DFT results

Within DFT (r2SCAN), substitutional Pd on the Mg site in magnesium oxide (MgO) (defect charge of +2) is found to have a distance of the palladium atom from its nominal lattice position of 0.00 angstrom.